First-principles data

Calculations on PbLi (Pmmn, #59) with PET-MAD-S 1.6 (machine-learned potential) yield an energy relative to the P-6m2 order of 13.49 meV/atom.

Calculations on Mo2HfN3 (P-3m1, #164) with WC (remark: doubtful: it includes the strain energy of another functional's geometry) yield an energy relative to the P-6m2 order of -16.47 meV/atom.